formula & space group & case & functional & remark & result \\
\hline
Mg2VO4 & Fd-3m, #227 & Mg-site Ta, on 1 of 8 sublattice sites & r2SCAN & - & energy of substitution 0.49 eV \\
In2Al2NAs3 & Amm2, #38 & neutral Al monovacancy, 32-atom simulation cell & LDA & - & density of electronic states g(E) within roughly 0.4 eV on either side of the Fermi level 0.320 states/eV per atom \\
Ti2Rh & I4/mmm, #139 & Rh-site In, 5.56% In-doped & mBEEF & - & density of electronic states g(E) within roughly 0.4 eV on either side of the Fermi level 0.579 states/eV per atom \\
BiAs3S6 & P2_1/m, #11 & S-site Te (site 1 of 6), on 1 of 24 sublattice sites & HSE06+D3(BJ) & doubtful: it includes the strain energy of another functional's geometry & energy of substitution 0.26 eV \\
Ag2In5Sn & Cm & (010) surface, 6.4 Å film & HSE06 & doubtful & E_vac − EF 4.11 eV \\
scrutinyite (lead dioxide) & - & O-site F, on 1 of 16 sublattice sites & optPBE-vdW & doubtful: it includes the strain energy of another functional's geometry & energy of substitution -2.18 eV \\
Sc4Ir3Ag & R-3m, #166 & (11-20) face, 9.1 Å thin film & PET-OMat-S (machine-learned potential) & - & surface formation energy 1.36 J m-2 \\
Sc3PdO & I4/mcm, #140 & (100) face, 9.0 Å thin film & PBEsol & - & E_vac − EF 2.84 eV \\
Ta5W4Cu & P4/mmm, #123 & (110) face, 6.8 Å thin film & PBEsol & - & E_vac − EF 4.89 eV \\
Ru6IrAg & P4/mmm & neutral Ru-on-Ag antisite, 32-atom cell, from the pure elements & PET-OMat-S (machine-learned potential) & - & formation enthalpy -1.98 eV \\
Ru4NiAl2Ge3 & Cm, #8 & - & r2SCAN+rVV10 & doubtful: it includes the strain energy of another functional's geometry & mixing enthalpy with respect to C2/m Ru4NiGe5 and C2/m Ru4NiAl5 -48.44 meV per atom \\
TiAl3Cu12 & Fmm2, #42 & - & r2SCAN & - & density of electronic states g(E) within roughly 0.4 eV on either side of the Fermi level 0.294 states/eV per atom; mixing enthalpy with respect to Pmmn TiCu3 and Pmmn AlCu3 8.914 meV per atom \\
Co9B2Si4 & I-42m, #121 & neutral Si monovacancy, 30-atom simulation cell & r2SCAN+rVV10 & - & density of electronic states g(E) within roughly 0.4 eV on either side of the Fermi level 0.570 states/eV per atom; electron spin polarization in an energy window around EF -36.13 %; net spin magnetisation per cell 16.29 μB; largest single-site spin moment (m_max) 1.519 μB \\
ScTe3 & Cmcm & sheet, 1 layer & r2SCAN & - & E_vac − EF 4.72 eV \\
BaAgCrTe3 & P2_1/m, #11 & - & HISS & doubtful & average electron effective mass 0.63 m₀ \\
Pd6Ge2S & P-62m, #189 & Pd-site Mn (4-fold site), 5.56% Mn-doped & PBEsol & - & density of electronic states g(E) within roughly 0.4 eV on either side of the Fermi level 0.369 states/eV per atom; electron spin polarization in an energy window around EF -6.98 %; net spin magnetisation per cell 1.246 μB; largest single-site spin moment (m_max) 1.636 μB \\